When the etch step (*Ge)(*GeH)2Ge(OH) + HF(g) → (*GeH)2GeF(OH) + *GeH (HF breaking the Ge-Ge back bond) on (110)-oriented germanium in which every top surface atom carries one H atom (1.36 nm² cell) is calculated with transition-state theory on HSE06-D3(BJ)//r2SCAN+rVV10 (remark: r2SCAN+rVV10 missed its lab check on barriers), the log10 of the rate of crossing the barrier in s⁻¹ (from the gas at 1 Torr, per free site, 25 °C) is -21.5, the log10 of the rate of crossing the barrier in s⁻¹ (from the gas at 1 Torr, per free site, 250 °C) is -10.9, the log10 of the rate of crossing the barrier in s⁻¹ (from the gas at 1 Torr, per free site, 600 °C) is -5.2, the log10 of the rate constant of crossing the barrier in s⁻¹ (from the adsorbed state, 25 °C) is -20.3, the log10 of the rate constant of crossing the barrier in s⁻¹ (from the adsorbed state, 250 °C) is -6.2 and the log10 of the rate constant of crossing the barrier in s⁻¹ (from the adsorbed state, 600 °C) is 1.3.
We ran transition-state theory on HSE06-D3(BJ)//r2SCAN+rVV10 on the reaction Si-H* + BMe3 → Si-BMe2* + CH4 (ligand exchange on a hydrogen-ended surface) on (2×1) dimer reconstruction of silicon (100) bearing one chemisorbed hydrogen atom on each dimer atom (1.18 nm² cell) (remark: not checked against measurements) and found that its log10 of the rate of crossing the barrier in s⁻¹ (from the gas at 1 Torr, per free site, 100 °C) is -8.9, its log10 of the rate of crossing the barrier in s⁻¹ (from the gas at 1 Torr, per free site, 200 °C) is -7.1, its log10 of the rate of crossing the barrier in s⁻¹ (from the gas at 1 Torr, per free site, 300 °C) is -5.8, its log10 of the rate of crossing the barrier in s⁻¹ (from the gas at 1 Torr, per free site, 400 °C) is -4.9, its log10 of the rate constant of crossing the barrier in s⁻¹ (from the adsorbed state, 100 °C) is -2.4 and its log10 of the rate constant of crossing the barrier in s⁻¹ (from the adsorbed state, 200 °C) is 0.3.